With RPBE//rev-vdW-DF2, we obtain for decomposition of surface-bound Si3H8 to SiH3SiHSiH3* and H* on Ru/Si-terminated CsCl-type RuSi (110) (remark: the surface itself rearranges; it probably has a faster way to split) a transition-state energy referenced to the vapor-phase reactant of -1.65 eV. With DFT-r2SCAN, we obtain for a Ga atom (bonded to 6 O at 1.93 to 2.16 Å) in amorphous InGaZnO4 cooled from the melt at 270 K/ps (sample 1, generated by quenching, no defect introduced) (remark: such values missed their lab check; a learned potential made the glass) a ⁷¹Ga quadrupolar coupling constant C_Q of 5.7 MHz and an EFG tensor asymmetry of 0.83. With r²SCAN+rVV10, we obtain for a 2-atom Co cluster on Ru(0001), with a quarter layer of O in hcp hollows (2×2) (remark: the slab's magnetism may be an artefact; this method missed its lab check; reactions weren't searched for, so a lower one may exist) an energy of the configuration with broken surface bonds relative to the lowest-energy intact one of -0.52 eV. With LAK ΔSCF on r²SCAN geometries, we obtain for an O atom (bonded to 3 Hf at 1.99 to 2.15 Å; 4.1 Å into the amorphous HfO2 from the electrode's outer plane) in a stack of amorphous HfO2 sandwiched between TiN(001) electrodes with 5.2 additional O atoms/nm² (remark: atoms' shifts narrowly missed their lab check; one small model of the interface; the stack has a lower, rebuilt form; the shift's zero is unsure by a few tenths of an eV) an O 1s CLS vs. mean BE in a-HfO2 at 3–5.5 Å from the metal of -0.43 eV. Calculations on gas-phase ScOCl fragmenting into ScCl and atomic oxygen with PBE0-D3(BJ)//ωB97X-D3(BJ) (remark: not checked against measurements; a ground state's spin is unsure) yield a BDE at 0 K of 6.95 eV. With transition-state theory on r²SCAN+rVV10, we obtain for the etch step (*Si)2(*SiH)SnF + HF(g) → (*Si)(*SiH)SnF2 + *SiH (HF breaking the Sn-Si back bond; Sn in place of the reacting Si atom) on H/Si(100)-(2×1) with H-Si-Si-H dimers (1.18 nm² surface cell) (remark: this method missed its lab check on barriers) a base-10 logarithm of the reaction rate in s⁻¹ per unoccupied site, starting from the gaseous reactant at 1 Torr and 250 °C of -4.9, a base-10 logarithm of the reaction rate in s⁻¹ per unoccupied site, starting from the gaseous reactant at 1 Torr and 600 °C of -1.6, a log10 k (k in s⁻¹, reaction from the adsorbed state, 25 °C) of -11.0, a log10 k (k in s⁻¹, reaction from the adsorbed state, 250 °C) of -0.7 and a log10 k (k in s⁻¹, reaction from the adsorbed state, 600 °C) of 4.8. With ωB97M(2) with measured sublimation enthalpies, we obtain for the balanced reaction Mo(C6H6)(CO)3(g) + 6 O2(g) ⟶ Mo(s) + 3 H2(g) + 3 CO(g) + 6 CO2(g) (remark: the same calculation in ωB97M-V missed its lab check) a reaction enthalpy ΔH at T = 298 K of -23.77 eV. With harmonic transition-state theory on r²SCAN+rVV10//rev-vdW-DF2, we obtain for the reaction Mo(CH3C(CH2)(CH3)N)((CH3)3CN)(N(CH3)2)2* → Mo((CH3)3CN)(N(CH3)2)2* + CH3C(CH2)(CH3)N* on Si-terminated tetragonal MoSi2(112) (remark: the same calculation in rev-vdW-DF2 missed its lab check on barriers; the surface itself rearranges; the barrier may be far too high, as the path may not begin at the reactant's lowest pose) a log10 of the reverse rate coefficient in s⁻¹ per surface site at 300 °C, for unit coverages of the reacting species of -17.4. With r²SCAN+rVV10, we obtain for a full inhibitor layer of benzaldehyde (bound by benzaldehyde → benzaldehyde*) on amorphous HfO2 with 6.7 OH per nm² (1.19 nm² cell, 0.8 molecules per nm²) (remark: one more molecule would fit; one patch of a glass that a learned potential made; this layer may not form) a highest occupied level of the slab relative to vacuum of -5.20 eV and a conduction-band edge of the slab with respect to the vacuum level of -2.94 eV. With transition-state theory on r²SCAN+rVV10, we obtain for the ligand transfer F* + SiCl4 → Cl* + SiFCl3, which hands Cl to a top Al atom (originally bonded to 3 O and 3 F; already with 1 Cl in place of as many F) on fluorinated α-Al2O3(0001), with 15.3 F per nm² (1.37 nm² cell) (remark: this method missed its lab check on barriers; a higher saddle may lie on the way; a surface atom is also pulled from its site) a log10 of the rate per vacant site in s⁻¹ for barrier crossing from the gas phase, 1 Torr and 150 °C of -28.5, a log10 of the rate per vacant site in s⁻¹ for barrier crossing from the gas phase, 1 Torr and 250 °C of -22.6, a log10 of the rate per vacant site in s⁻¹ for barrier crossing from the gas phase, 1 Torr and 350 °C of -18.5, a log10 of the surface reaction rate constant in s⁻¹ at 150 °C, from the adsorbed state of -20.8, a log10 of the surface reaction rate constant in s⁻¹ at 250 °C, from the adsorbed state of -14.3 and a log10 of the surface reaction rate constant in s⁻¹ at 350 °C, from the adsorbed state of -9.9. Calculations on the gas-phase reaction GaCl2(NEtMe) → GaHCl2 + MeN=CHMe with ωB97M(2)//PBE0-D3(BJ) (remark: not checked against measurements) yield a HTS − H_reactants at 298 K, single step of 165.3 kJ mol⁻¹. With DFT-r2SCAN, we obtain for a Ga atom (with a share of the trapped electrons; neighbours O at 1.90, 1.96 and 2.08 Å; nearest metal Zn at 2.38 Å; 4.02 Å from the defect) at an O vacancy holding one H (charge -1; as H on metal; the missing O was bonded to 1 In, 2 Ga and 1 Zn; nearest metals Zn at 1.8 Å, In at 2.2 Å, Ga at 2.4 Å, Ga at 3.1 Å and Zn at 3.4 Å) in a-InGaZnO (In:Ga:Zn = 1:2:1) (remark: a learned potential made the glass; it may ionize in a larger cell; metals trap two of the electrons, and in HSE06 such forms are almost never as stable as charge +1) an increase in s-electron count within the atomic sphere relative to the same atom without the defect of 0.21. With transition-state theory with Eckart tunneling on r²SCAN-D4//ωB97X-D3(BJ), we obtain for the gas-phase addition of H2O to MoOF4 to form Mo(OH)2F4 (remark: not checked against measurements; may be far slower at low pressure) a log10 rate constant (cm3 molecule-1 s-1, 100 °C, high-P limit) of -24.2, a log10 rate constant (cm3 molecule-1 s-1, 200 °C, high-P limit) of -22.0, a log10 rate constant (cm3 molecule-1 s-1, 300 °C, high-P limit) of -20.4 and a log10 rate constant (cm3 molecule-1 s-1, 400 °C, high-P limit) of -19.3. Calculations on the gas-phase dissociative electron attachment e⁻ + Te(SMe)2 → Te(SMe) + SMe⁻ with PBE0-D3(BJ)//ωB97X-D3(BJ) (remark: not checked against measurements) yield a reaction threshold energy from thermochemistry at 0 K of 0.43 eV. Calculations on a molybdenum-for-gallium substitution in monoclinic GaAl7N8 [Cm] (alloy with an ordered atomic arrangement) with DD-RSH-CAM (remark: less sure for a partly filled d or f shell) yield a charge-state transition level (+3/+2) referenced to the VBM of 1.37 eV, a charge-state transition level (+3/+2) under the CBM of 4.62 eV, a charge-state transition level (+2/+1) referenced to the VBM of 1.93 eV, a charge-state transition level (+2/+1) under the CBM of 4.06 eV, a charge-state transition level (+1/0) referenced to the VBM of 4.25 eV and a charge-state transition level (+1/0) under the CBM of 1.74 eV. With rev-vdW-DF2, we obtain for Al/Sc-terminated Al3Sc(111): Al(Me-amd)(CH3)* -> Al(CH3)* + Me-amd* (Me-amd: N,N'-dimethylacetamidinate) (remark: this method missed its lab check; DFT didn't follow the whole path) a barrier height from the adsorbed reactant to the transition state of 0.36 eV. Calculations on HfCl4 adsorbed on a full inhibitor layer of 3-hexyne (bound by hexyne → C6H9* + ½ H2; 3.4 per nm²) on bare W(110) slab (1.48 nm² supercell) with transition-state theory on optB88-vdW//r²SCAN+rVV10 (remark: not checked against measurements; with estimated vibrations) yield an Arrhenius activation energy of molecular desorption at 250 °C of 0.47 eV, a log10 of the molecular desorption rate constant in s⁻¹ at 150 °C of 10.9, a log10 of the molecular desorption rate constant in s⁻¹ at 250 °C of 12.0 and a log10 of the molecular desorption rate constant in s⁻¹ at 350 °C of 12.7. Calculations on solid Cd2(S2CNEt2)4 (molecular crystal, space group P21/c, Z = 2 in the primitive cell) with r²SCAN-D4//rev-vdW-DF2 (remark: the same calculation in rev-vdW-DF2 missed its lab check on differences between like compounds; melting and decomposition are ignored; this method overstates metal-organics' vapor pressures, on average over tenfold) yield a common logarithm of the equilibrium vapor pressure in Pa at 25 °C of -8.4, a common logarithm of the equilibrium vapor pressure in Pa at 200 °C of 1.4, a common logarithm of the equilibrium vapor pressure in Pa at 250 °C of 3.0, a common logarithm of the equilibrium vapor pressure in Pa at 300 °C of 4.3 and an equilibrium sublimation temperature at p = 1 Torr of 494 K. With RPBE//r²SCAN+rVV10, we obtain for the reaction H* + H* → H2(g) (recombinative desorption) at two neighbouring rebonded atoms at a step's foot (Ge-H and Ge-H) on otherwise Cl-covered Si(001)-2×1 with rebonded SB steps (4.73 nm² cell) (remark: r2SCAN+rVV10 missed its lab check on barriers; a state with two lone dangling bonds may have a lower, spin-polarized form) a forward activation energy of 1.37 eV, a barrier for the back reaction of the adsorbed products of -0.01 eV and a ΔE‡_overall, largest rise from any state to a subsequent one, desorption step included of 1.38 eV. With r²SCAN+rVV10, we obtain for a surface N atom (bonded to H and Si, and to Hf of the adsorbate; accepting an H bond from N; 0.1 Å above the adsorbate-free surface's top heavy atom) beside the adsorbed product of the step N-H* + Hf(NEt2)4 → N-Hf(NEt2)3* + HNEt2 on β-Si3N4(0001) termination carrying 6.0 NH2 + 6.0 NH per nm² (adsorbed at a surface density of 0.67 × 10¹⁴ per cm²) (remark: the product may have lower forms) an interatomic distance between bonded N and H atoms of 1.01 Å, an interatomic distance between bonded N and Si atoms of 1.71 Å, a r(N_surf–Hf_ads) of 2.12 Å and a H···acceptor distance of the hydrogen bond accepted from N of 2.24 Å. Calculations on the reaction Al(C2H5)2(Cp)* → Al(C2H5)2* + (Cp)* on Al/Rh-terminated RhAl(110) with RPBE//rev-vdW-DF2 yield a barrier height from the adsorbed reactant to the transition state of 0.54 eV and a transition-state energy referenced to the vapor-phase reactant of 0.08 eV. With RPBE on rescaled rev-vdW-DF2 geometries, we obtain for Sn in place of one Rh atom 2.2 Å below the stepped Rh(211) surface (remark: the same calculation in rev-vdW-DF2 missed its lab check on pure metals) a formation energy of substitutional Sn on the Rh site (relative to bulk solid α-Sn and Rh) of -0.73 eV and an energy of segregation from the corresponding site 4.5 Å deep to this site (negative if favorable) of -0.38 eV. With CCSD(T)//ωB97X-D3(BJ), we obtain for the electron-attachment-induced fragmentation of vapor-phase PBr3 into PBr2⁻ and neutral Br (remark: not checked against measurements) a reaction threshold energy from thermochemistry at 0 K of 0.64 eV. With binary-encounter-Bethe (BEB) theory on Hartree-Fock orbitals with an ωB97M-V threshold, we obtain for gaseous PF2Br (name: bromodifluorophosphine) (remark: not checked against measurements) a total electron-impact ionization cross section Q_ion(12 eV) of 0.136 Å², a total electron-impact ionization cross section Q_ion(15 eV) of 1.05 Å², a total electron-impact ionization cross section Q_ion(20 eV) of 2.54 Å², a total electron-impact ionization cross section Q_ion(30 eV) of 5.04 Å², a total electron-impact ionization cross section Q_ion(50 eV) of 7.32 Å² and a total electron-impact ionization cross section Q_ion(70 eV) of 7.95 Å². Calculations on a Ru atom (in HRu; bonded to H, and to 3 O of the surface) of the adsorbed product of the step O-Ru(C5H5)* + H2 → O-RuH* + CpH (earlier: RuCp2 binds at O-H and loses Cp as CpH) on α-cristobalite SiO2(101) with 4.9 single silanols per nm² (coverage 0.61 per nm²) with r²SCAN+rVV10 (remark: the product may have lower forms) yield an interatomic distance between bonded Ru and H atoms of 1.58 Å, a closest Ru–O contact distance to the surface of 2.04 Å, a Ru-O bond length to surface (max) of 2.37 Å and a z − z(top heavy atom of the adsorbate-free surface) of 0.0 Å. Calculations on loss of Cl⁻ from gaseous GeCl2(NH2)⁻ to give GeCl(NH2) with ωB97M-V//ωB97X-D3(BJ) (remark: not checked against measurements) yield a dissociation energy (T = 0 K) of 1.44 eV. With HISS, we obtain for a tellurium-for-oxygen substitution in beta-gallium sesquioxide [C2/m] (O site with 3 Ga ligands, mean bond length 1.91 Å, net spin moment 1 μB when the charge is +1 and 0 μB when it is 0) (remark: one charge is never the lowest (negative U); this method missed its lab check) a charge-state transition level (+1/0) referenced to the VBM of 2.63 eV and a charge-state transition level (+1/0) under the CBM of 2.76 eV. With transition-state theory on CCSD(T)//PBE0-D3(BJ), we obtain for the gas-phase reaction InMe3 + H2O → InMe2(OH) + CH4 (remark: not checked against measurements; the barrier from the reactants' complex may be much higher) a decadic logarithm of the rate per molecule (s⁻¹) at T = 200 °C with 100 Pa of the co-reactant of -2.3, a decadic logarithm of the rate per molecule (s⁻¹) at T = 300 °C with 100 Pa of the co-reactant of -1.4 and a decadic logarithm of the rate per molecule (s⁻¹) at T = 400 °C with 100 Pa of the co-reactant of -0.7. Calculations on the initial uptake of MoCl5 after the inhibitor 2,2,6,6-tetramethyl-3,5-heptanedione (enol) (100 Pa; a full layer wherever it stays) on bare W(110) versus amorphous Si3N4 with surface densities of 4.3 nm⁻² NH2 and 4.3 nm⁻² NH (precursor partial pressure 10 Pa) with transition-state theory on optB88-vdW//r²SCAN+rVV10 (no better than guessing on published processes) (remark: r2SCAN+rVV10 missed its lab check on sticking probabilities; first steps on ideal surfaces, not a film's selectivity; one patch of a glass that a learned potential made; the slab has a lower form; this approach missed its lab check on selectivity; uptake on Si3N4 may be too high; uptake on W(110) may be too high) yield a log10[uptake rate on W(110) / uptake rate on Si3N4] at 250 °C of 16.1, a log10[uptake rate on W(110) / uptake rate on Si3N4] at 400 °C of 13.8 and a log10[uptake rate on W(110) / uptake rate on Si3N4] at 550 °C of 12.4. With HSE06-D3(BJ)//r²SCAN+rVV10, we obtain for the reaction SiH4(g) → SiH3* + H* (dissociative adsorption; SiH3 goes to the In adatom and H to the In rest atom) at an adatom and the nearest rest atom (bare In and bare In) on clean In-adatom InN(0001)-(2×2) surface (1.30 nm² surface cell) (remark: r2SCAN+rVV10 missed its lab check on barriers; other bonds change too) a barrier height referenced to the adsorbed state of 0.13 eV, an ETS relative to separated reactants of -0.42 eV, a barrier for the reverse reaction of 0.51 eV and an overall activation energy, largest rise from any state to a later one of 0.13 eV. With r²SCAN+rVV10 + transition-state theory with a kT/h prefactor, we obtain for a Si dangling bond (backed by three Si, a model of the Pb1 centre) near the interface of interface between Si4O5N2 and Si(001) (1.0 Å into the Si from interface 2, total charge 0, reaction: Si• + H2 → Si-H + H) (remark: one path at one site in one model; the released atom ends up bonded, not free; the same calculation in HSE06 missed its lab check) a log10 of the forward rate constant (s⁻¹) from the ZPE-corrected barrier at 125 °C of 2.6, a log10 of the forward rate constant (s⁻¹) from the ZPE-corrected barrier at 400 °C of 7.0, a log10(k_rev/s⁻¹) with zero-point energy correction at 125 °C of 8.6 and a log10(k_rev/s⁻¹) with zero-point energy correction at 400 °C of 10.6. With ωB97M-V//ωB97X-D3(BJ), we obtain for gaseous MoH3Cp a ground-state multiplicity of 3.